crystal & space group & functional & remark & longitudinal wave speed c$_{L}$ in a polycrystal [km s⁻¹] & transverse acoustic velocity v$_{T}$ in polycrystalline form [km s⁻¹] & Debye temperature from elastic wave velocities [K] \\
\hline
Al$_{5}$Ga$_{3}$Sb$_{4}$As$_{4}$ & Cm & r2SCAN meta-GGA & - & 4.851 & 2.802 & 310.4 \\
MoGa$_{6}$ & Fm-3m & PET-OMat-S (machine-learned potential) & doubtful: the cell is unstable against strain in DFT & 4.636 & 2.660 & 340.8 \\